{"compound": "PS3Se4Y8", "space_group": "R-3m", "system": "neutral Y vacancy (next to 3 S and 3 Se), relative to the pure elements, supercell of 32 atoms", "method": "PBEsol", "ΔEf [eV]": 1.58}
{"compound": "TaIr", "space_group": "Pmma", "system": "Ti substituting for Ir (site 1 of 2), 1 in 12", "method": "r2SCAN+D3(BJ)-ATM", "average DOS within approximately ±0.4 eV of the Fermi level [states/eV per atom]": 0.747}